DFT results

* YPdZnGe2 (I-4m2), Li substituting for Pd, 1 in 5: PBEsol energy of substitution 0.71 eV
* B2 VRu (Pm-3m), Li substituting for V, 1 in 16: SevenNet-0 (machine-learned potential) energy of substitution -0.15 eV
* ZrS (I41md), Sn substituting for Zr, 1 in 18: PBEsol energy of substitution 3.86 eV
* Ga3P2As (P63mc), In substituting for Ga (next to 1 As and 3 P), 1 in 24: HSE06 (remark: doubtful: it includes the strain energy of another functional's geometry) energy of substitution 0.45 eV
* modified spinel Zn2SiO4, nickel-on-silicon substitution, 1 of 4 replaced: r2SCAN+rVV10 (remark: doubtful: it includes the strain energy of another functional's geometry) energy of substitution 7.51 eV
* trigonal Al6Cu3Ru (P3m1), tin-on-aluminum substitution (site 3 of 6), 1 of 24 replaced: r2SCAN+rVV10 (remark: doubtful: it includes the strain energy of another functional's geometry) energy of substitution 0.78 eV
* hexagonal AlTaTiC (P-6m2), sulfur-on-carbon substitution, 1 of 8 replaced: PET-OMAD-S (machine-learned potential) energy of substitution 0.80 eV
* tetragonal GaCuMg2S4 (I-42m), phosphorus-on-sulfur substitution, 1 of 16 replaced: SevenNet-0 (machine-learned potential) energy of substitution 1.87 eV